Computed values

## LaTaP2O12S [Cc]
DFT (r2SCAN) results
mean net atomic charge of La from Bader analysis: 2.36 e
mean net atomic charge of Ta from Bader analysis: 3.13 e
mean net atomic charge of P from Bader analysis: 3.90 e
mean net atomic charge of S from Bader analysis: 4.14 e
mean net atomic charge of O from Bader analysis: -1.45 e

## CoPt4 intermetallic [I4/mmm]
DFT (r2SCAN) results
mean net atomic charge of Co from Bader analysis: 0.64 e
mean net atomic charge of Pt from Bader analysis: -0.16 e

## TiV2Rh intermetallic [F-43m]
DFT (r2SCAN) results
mean net atomic charge of Ti from Bader analysis: 1.22 e
mean net atomic charge of V from Bader analysis: 0.45 e
mean net atomic charge of Rh from Bader analysis: -2.12 e

## TaMnIr2 intermetallic [I4/mmm]
DFT (r2SCAN) results
mean net atomic charge of Ta from Bader analysis: 1.62 e
mean net atomic charge of Mn from Bader analysis: 0.85 e
mean net atomic charge of Ir from Bader analysis: -1.23 e

## Y2CoRh intermetallic [P4/mmm]
DFT (r2SCAN) results
mean net atomic charge of Y from Bader analysis: 1.52 e
mean net atomic charge of Co from Bader analysis: -1.37 e
mean net atomic charge of Rh from Bader analysis: -1.68 e

## KLi3FeC6O12 [C2/c]
r2SCAN+U results
mean net atomic charge of K from Bader analysis: 0.93 e
mean net atomic charge of Li from Bader analysis: 0.91 e
mean net atomic charge of Fe from Bader analysis: 1.52 e
mean net atomic charge of C from Bader analysis: 1.73 e
mean net atomic charge of O from Bader analysis: -1.30 e

## Ba3In2H6P6O18 [R-3]
DFT (r2SCAN) results
mean net atomic charge of Ba from Bader analysis: 1.72 e
mean net atomic charge of In from Bader analysis: 2.12 e
mean net atomic charge of H from Bader analysis: -0.60 e
mean net atomic charge of P from Bader analysis: 3.67 e
mean net atomic charge of O from Bader analysis: -1.55 e

## NiTeSe2 [P2_1]
r2SCAN+rVV10 results
mean net atomic charge of Ni from Bader analysis: 0.32 e
mean net atomic charge of Te from Bader analysis: 0.54 e
mean net atomic charge of Se from Bader analysis: -0.43 e

## V3Fe4Al intermetallic [Pmmm]
DFT (r2SCAN) results
mean net atomic charge of V from Bader analysis: 0.84 e
mean net atomic charge of Fe from Bader analysis: -0.97 e
mean net atomic charge of Al from Bader analysis: 1.35 e

## thallium manganese tin fluoride (Tl3Mn2SnF9) [P-3m1]
r2SCAN+U results
mean net atomic charge of Tl from Bader analysis: 0.87 e
mean net atomic charge of Mn from Bader analysis: 1.64 e
mean net atomic charge of Sn from Bader analysis: 1.67 e
mean net atomic charge of F from Bader analysis: -0.84 e

## Li3YSe3 [R-3]
DFT (r2SCAN) results
mean net atomic charge of Li from Bader analysis: 0.88 e
mean net atomic charge of Y from Bader analysis: 1.98 e
mean net atomic charge of Se from Bader analysis: -1.54 e

## ordered Hf0.5Zr0.5In [Cmmm]
DFT (r2SCAN) results
mean net atomic charge of Hf from Bader analysis: 0.79 e
mean net atomic charge of Zr from Bader analysis: 0.88 e
mean net atomic charge of In from Bader analysis: -0.83 e

## SnAgGe2Se4 [Fmm2]
DFT (r2SCAN) results
mean net atomic charge of Ag from Bader analysis: 0.39 e
mean net atomic charge of Sn from Bader analysis: 1.07 e
mean net atomic charge of Ge from Bader analysis: 0.71 e
mean net atomic charge of Se from Bader analysis: -0.72 e

## ScAu2Al2 intermetallic [P4/nmm]
DFT (r2SCAN) results
mean net atomic charge of Sc from Bader analysis: 1.62 e
mean net atomic charge of Au from Bader analysis: -2.58 e
mean net atomic charge of Al from Bader analysis: 1.77 e

## actinium indium chromium sulfide (Ac2InCrS6) [P2_1/c]
DFT (r2SCAN) results
mean net atomic charge of In from Bader analysis: 1.44 e
mean net atomic charge of Cr from Bader analysis: 1.43 e
mean net atomic charge of Ac from Bader analysis: 2.12 e
mean net atomic charge of S from Bader analysis: -1.19 e

## C9H11Cd2NO13 [P-1]
r2SCAN+rVV10 results
mean net atomic charge of N from Bader analysis: -1.32 e
mean net atomic charge of H from Bader analysis: 0.59 e
mean net atomic charge of Cd from Bader analysis: 1.42 e
mean net atomic charge of C from Bader analysis: 0.91 e
mean net atomic charge of O from Bader analysis: -1.25 e

## C11H7O3Re [P-1]
r2SCAN+rVV10 results
mean net atomic charge of Re from Bader analysis: 1.28 e
mean net atomic charge of H from Bader analysis: 0.10 e
mean net atomic charge of C from Bader analysis: 0.15 e
mean net atomic charge of O from Bader analysis: -1.22 e

## DyNiGe [Pnma]
DFT (r2SCAN) results
mean net atomic charge of Dy from Bader analysis: 1.55 e
mean net atomic charge of Ni from Bader analysis: -0.65 e
mean net atomic charge of Ge from Bader analysis: -0.90 e

## Sc8RhPt2 intermetallic [C2/m]
DFT (r2SCAN) results
mean net atomic charge of Sc from Bader analysis: 1.35 e
mean net atomic charge of Rh from Bader analysis: -3.73 e
mean net atomic charge of Pt from Bader analysis: -3.54 e

## Y3PtAg2 intermetallic [P-3m1]
DFT (r2SCAN) results
mean net atomic charge of Y from Bader analysis: 1.65 e
mean net atomic charge of Pt from Bader analysis: -2.33 e
mean net atomic charge of Ag from Bader analysis: -1.31 e

## HgCs2IBr3 [P2_1/m]
r2SCAN+rVV10 results
mean net atomic charge of Cs from Bader analysis: 0.85 e
mean net atomic charge of Hg from Bader analysis: 0.56 e
mean net atomic charge of I from Bader analysis: -0.45 e
mean net atomic charge of Br from Bader analysis: -0.60 e

## NaPrSe2O8 [P-1]
DFT (r2SCAN) results
mean net atomic charge of Na from Bader analysis: 0.92 e
mean net atomic charge of Pr from Bader analysis: 2.37 e
mean net atomic charge of Se from Bader analysis: 2.98 e
mean net atomic charge of O from Bader analysis: -1.16 e

## strontium ferrate(IV) [C2/m]
r2SCAN+U results
mean net atomic charge of Sr from Bader analysis: 1.65 e
mean net atomic charge of Fe from Bader analysis: 1.95 e
mean net atomic charge of O from Bader analysis: -1.20 e

## K3YAs2O6 [P-3m1]
DFT (r2SCAN) results
mean net atomic charge of K from Bader analysis: 0.84 e
mean net atomic charge of Y from Bader analysis: 2.27 e
mean net atomic charge of As from Bader analysis: 1.66 e
mean net atomic charge of O from Bader analysis: -1.35 e